{"formula": "trigonal ordered In0.5Al0.5Sb", "sg": "P3m1", "case": "(0001) biaxial strain, ε = -1%", "xc": "LDA", "electron effective mass [electron masses]": 0.03}